Computed values

Sn2SeS (Pmc21)
functional: hybrid DFT (HSE06)
computed energy gap: 0.9 eV

La2Cu9In3 (Pnnm), (110) surface
functional: DFT (r2SCAN)
surface energy: 1.2 J m-2

CuCdIn4 (P4/mcc), (110) surface
functional: DFT (r2SCAN)
surface energy: 0.5 J m-2

CoFe₃(211) surface (P4/mmm)
functional: DFT (r2SCAN)
surface energy: 2.8 J m-2

PdGeSb (P213)
functional: r2SCAN+rVV10
heat of formation: -0.2 eV atom⁻¹

IrNi₁₅O₄₈Sr₁₆ (P-1)
functional: r2SCAN+U
B0: 102 GPa

rubidium tetrafluoroaluminate (Pmmn)
functional: DFT (r2SCAN)
ρ_calc: 3.83 g/cm³
energy above the lowest-energy combination of other phases: -20 meV atom⁻¹
crystal binding energy relative to isolated atoms: 4.96 eV atom⁻¹

Ge₆₄Pt (R-3m), isolated Bi solute atom
functional: DFT (r2SCAN)
bismuth heat of solution: 1.22 eV
solution energy of Bi at the solubility limit: 1.22 eV
volume change per Bi solute atom: 18.2 Å³